Computed values

| formula | case | method | remark | result |
|---|---|---|---|---|
| 3C-SiC (F-43m) with In on 3.7% of the C sites (1.8×10²¹ cm⁻³) | periodic array of neutral dopants, at the undoped r2SCAN lattice, no spin-orbit coupling | r2SCAN | not checked against measurements | computed mean energy of the second-lowest majority-spin impurity band in the gap (above the valence band edge) 1.84 eV; computed bottom of the second-lowest majority-spin impurity band in the gap (above the valence band edge) 1.54 eV; computed top of the second-lowest majority-spin impurity band in the gap (above the valence band edge) 2.28 eV; filling of the second-lowest majority-spin impurity band in the gap 88 %; share on In of the second-lowest majority-spin impurity band in the gap 30 %; share on In's neighbors of the second-lowest majority-spin impurity band in the gap 25 % |
| Mo-doped β-Ga2O3 (C2/m, 8.33% of Ga sites substituted, 3.2×10²¹ cm⁻³) | neutral dopant in a periodic supercell, site coordinated by 6 O, undoped r2SCAN lattice parameters, without SOC | HSE06 on r2SCAN geometries | not checked against measurements | computed mean energy of the second-lowest majority-spin impurity band in the gap (above the valence band edge) 2.74 eV; computed bottom of the second-lowest majority-spin impurity band in the gap (above the valence band edge) 2.63 eV; computed top of the second-lowest majority-spin impurity band in the gap (above the valence band edge) 2.83 eV; filling of the second-lowest majority-spin impurity band in the gap 100 %; share on Mo of the second-lowest majority-spin impurity band in the gap 78 %; share on Mo's neighbors of the second-lowest majority-spin impurity band in the gap 15 % |
| SnO2 (P42/mnm) with Mo on 4.17% of the Sn sites (1.1×10²¹ cm⁻³) | periodic array of neutral dopants, at the undoped r2SCAN lattice, no spin-orbit coupling | TASK on r2SCAN geometries | not checked against measurements | computed mean energy of the second-lowest majority-spin impurity band in the gap (above the valence band edge) 2.53 eV; computed bottom of the second-lowest majority-spin impurity band in the gap (above the valence band edge) 2.50 eV; computed top of the second-lowest majority-spin impurity band in the gap (above the valence band edge) 2.55 eV; filling of the second-lowest majority-spin impurity band in the gap 100 %; share on Mo of the second-lowest majority-spin impurity band in the gap 72 %; share on Mo's neighbors of the second-lowest majority-spin impurity band in the gap 19 % |